Crystal  Symmetry  Case  Theory  Remark  Result  experiment
NiPt  P-6m2  +3.6% uniaxial strain along [0001]  r²SCAN  -  magnetic moment per atom 0.6 μB per atom  unstrained NiPt (disordered, Fm-3m): saturation moment per atom 0.25 μB (disordered, vibrating sample magnetometer)
Ca4Cr6CoO16  No. 119  -  PBE+U  -  formation energy -2.1 eV atom⁻¹  -
LaCeBr6  No. 174  uniaxial strain ∥ [0001]: -1.5%  PBE  -  lattice parameter a 8.267 Å; unit-cell edge length c 4.344 Å; density 4.898 g/cc; mean distance to the closest neighbouring atom 3.056 Å; shortest bond length from La to its first coordination sphere 3.065 Å; longest La–X distance (X = first-shell neighbor) 3.301 Å  -
scandium orthotantalate (ScTaO4)  No. 4  -  PBEsol  doubtful  hole effective mass mh* harmonically averaged over directions 3.362 m0  -
Sr2HfTiO6  No. 87  +3.6% (001) biaxial strain  PBEsol  -  cell volume per atom 13 Å³ per atom  -
PtSeTe  No. 156  -  LDA  -  near-Fermi-level density of states (DOS, window half-width ≈ 0.2 eV) 0.352 states/eV per atom  -
gallium monotelluride (GaTe)  No. 160  -  r²SCAN  doubtful: it includes the strain energy of another functional's geometry  energy per atom referenced to the P63/mmc structure -0.05 meV per atom  -
YSc4BN6  No. 156  at the lattice parameters of YGa4BN6  PBEsol  -  hole effective mass mh* harmonically averaged over directions 1.638 m0  -